Simulation summary

PtAg (Pmmn, no. 59), substitutional Pb on the Ag site, 1 in 16 / GGA-PBEsol / near-Fermi-level density of states (DOS, window half-width ≈ 0.4 eV): 0.461 states/eV per atom
Y2PdGa7 (P-4m2, no. 115), substitutional Al on the Ga site (site 2 of 5), 1 in 28 / HSE06 / near-Fermi-level density of states (DOS, window half-width ≈ 0.4 eV): 0.249 states/eV per atom
SbPbF7 (P-1, no. 2), substitutional In on the Pb site, 1 in 4 / rVV10 / total spin magnetic moment of the cell: 1 μ_B / highest spin magnetic moment among all atomic sites: 0.234 μ_B
Mg6AlO8 (Fm-3m, no. 225), neutral vacancy on the O sublattice (5-fold site), 60-atom cell / AM05 / near-Fermi-level density of states (DOS, window half-width ≈ 0.4 eV): 0.480 states/eV per atom
TiCrCo2 (P4/mmm, no. 123) / GAM (remark: doubtful) / near-Fermi-level density of states (DOS, window half-width ≈ 0.4 eV): 0.654 states/eV per atom / spin polarization near EF: 44.77 % / highest spin magnetic moment among all atomic sites: 2.434 μ_B
NbMoSe4, neutral vacancy on the Mo sublattice in a sheet, 36-atom cell, from the pure elements / r2SCAN+D3(BJ)-ATM / ΔEf: 4.7 eV
La2Mo2C3 (C2/m, no. 12) / PET-MAD-S 1.6 (machine-learned potential) / bulk modulus B0: 110 GPa
HfZrCoSi2 (C2/m, no. 12) / MACE-MPA-0 (machine-learned potential) / average volume per atom: 16 Å³ per atom
Cr3Ir (Pm-3n, no. 223) / BEEF-vdW / near-Fermi-level density of states (DOS, window half-width ≈ 0.4 eV): 1.454 states/eV per atom
LaPt4Ag (F-43m, no. 216), substitutional Zn on the Ag site, 1 in 8 / r2SCAN+rVV10 / near-Fermi-level density of states (DOS, window half-width ≈ 0.4 eV): 0.523 states/eV per atom
La2Pt5Zn5 (Pmmm, no. 47), neutral vacancy on the Pt sublattice (next to 4 Pt and 4 Zn), 24-atom cell / HSE06 / near-Fermi-level density of states (DOS, window half-width ≈ 0.4 eV): 0.362 states/eV per atom
ScPdCuNi3 (R3m, no. 160) / GGA-PBEsol / average volume per atom: 13 Å³ per atom